Compound  Space group  Case  Method  Result
BiInAu2Ba  I-4m2  (100) surface, 7.0 Å film  r2SCAN  D(E) averaged from about 0.2 eV below to about 0.2 eV above EF 0.515 states/eV per atom
SrCuGe  I41md  (110) surface, 12.1 Å film  LDA  electron work function 3.60 eV